Simulation summary

Ir1 Pd1 Ru1 (space group P3m1), (11-20) face, t_film = 5.4 Å by r2SCAN+SOC (remark: doubtful: it includes the strain energy of another functional's geometry) → specific surface energy 2.68 J/m^2
Hf1 S3 Se1 Ta1, point defect Nb_{Ta} in a sheet, 1/6 substitution by r2SCAN (remark: doubtful) → workfunction 5.17 eV
O6 Sr1 Ta2 (space group P4/mmm), neutral point defect V_{Ta}, 36-site supercell, all Δμ = 0 relative to the elemental phases by PBEsol → formation energy 14.85 eV
K1 Na1 Rb1 Sb1 (space group P-3m1), (10-10) face, t_film = 4.9 Å by r2SCAN → IP 1.81 eV